compound, symmetry, method, bulk modulus [GPa]
KFeMo₂O₈, P3̄m1, r2SCAN+U, 41